Calculated properties

Fr3HCl2 [No. 164]
functional: r²SCAN
remark: doubtful
hole effective mass (harmonic mean over directions): 7.050 mₑ